Computed values

CsNbO4Rb2 (I-42m), [001], [100] shear strain component = +4.5% by TASK => mean electron mass 2.75 electron masses